Simulation summary

[HSE06] O on C's site with added H near the interface of nitrided SiO2 on the polar faces of 4H-SiC, 6.8 Å into the 4H-SiC from interface 1, the Si face, (0001), of 4H-SiC against nitrided SiO2 (remark: one site in one model; shallow levels aren't counted; the passivant doesn't stay bonded at the defect): stable charge with the Fermi level at the VBM of 4H-SiC = 3 e, stable charge with the Fermi level at the CBM of 4H-SiC = -1 e